First-principles data

| Crystal | Symmetry | System | Method | Remark | Formation energy from the elements [eV/atom] |
|---|---|---|---|---|---|
| Sc3BiSe4S2 | P21/m | - | DFT-r2SCAN | - | -1.6 |
| MnPt2Al | P4/mmm | - | PET-OMat-S (machine-learned potential) | not the ground state | -0.7 |
| CsAsF4 | C2, No. 5 | - | PET-MAD-S 1.6 (machine-learned potential) | - | -2.6 |
| Ta2Mo | C2/m, No. 12 | - | N12 | doubtful: it includes the strain energy of another functional's geometry | -0.1 |
| Ti4Zr2CoRh5 | I4/mmm, No. 139 | - | DFT-r2SCAN | doubtful: it includes the strain energy of another functional's geometry | -0.8 |
| SrLaGa2 | P2_1/m, No. 11 | - | DFT-r2SCAN | - | -0.6 |
| SrLa5In6 | Immm, No. 71 | - | r2SCAN+SOC | doubtful: it includes the strain energy of another functional's geometry | -0.6 |
| Ba3Zn2Sn2Pb2 | Cm, No. 8 | - | BEEF-vdW | doubtful: it includes the strain energy of another functional's geometry | -0.5 |
| C15b HfNi5 | - | - | DFT (LDA) | doubtful: it includes the strain energy of another functional's geometry | -0.4 |
| Ba2NiP | R3m, No. 160 | - | DFT-r2SCAN | doubtful: it includes the strain energy of another functional's geometry | -0.7 |
| La4Y6PdPt3 | P1, No. 1 | - | PET-OMat-S (machine-learned potential) | - | -0.7 |
| TaNbWSi6 | Fmm2 | - | MACE-MPA-0 (machine-learned potential) | - | -0.4 |
| BaCa2MgSe4 | Cmcm, No. 63 | - | WC | doubtful: it includes the strain energy of another functional's geometry | -1.9 |
| Ta3W2Mo3 | Immm, No. 71 | - | DFT (LDA) | doubtful: it includes the strain energy of another functional's geometry | -0.2 |
| TaPtSi | Pnma, No. 62 | - | LAK | doubtful: it includes the strain energy of another functional's geometry | -0.7 |
| MgSc2Zn | Fm-3m, No. 225 | - | BEEF-vdW | - | -0.2 |
| Ga3AlN2As2 | Cm, No. 8 | - | DFT-PBEsol | - | -0.2 |
| VCo2NiSi5 | P3m1 | - | BEEF-vdW | doubtful: it includes the strain energy of another functional's geometry | -0.4 |
| Sc6RuIr4 | Immm, No. 71 | - | DFT-r2SCAN | - | -1.0 |
| Ga5N2As2Sb | R3m, No. 160 | - | TM | doubtful: it includes the strain energy of another functional's geometry | 0.0 |
| Hf2Zr3N4 | P-3m1, No. 164 | - | DFT-HSE06 | doubtful: it includes the strain energy of another functional's geometry | -1.6 |
| TiAuAl | P-6m2 | - | rev-vdW-DF2 | doubtful: it includes the strain energy of another functional's geometry | -0.5 |
| RhSn2 | I4/mcm | - | DFT-r2SCAN | - | -0.4 |
| Bi3Sb3S4Te5 | P1, No. 1 | freestanding sheet, 1-layer | BEEF-vdW | doubtful: it includes the strain energy of another functional's geometry | -0.2 |